Computed values

Fe6Ge5 (C2/m, No. 12) was studied in r²SCAN, where its magnetic moment per atom equals 1.15 Bohr magnetons per atom.
C12H11ClN4O (P-1, No. 2) was studied in r2SCAN+rVV10, where its n-type DOS effective mass equals 8.6 mₑ, its NC (300 K) equals 6.3e+20 cm⁻³, its energy separation between the two lowest conduction bands equals 0.24 eV, its effective mass (holes) equals 9.5 mₑ, its valence band DOS mass equals 6.8 mₑ and its hole effective density of states (Nv) at room temperature equals 4.4e+20 cm⁻³.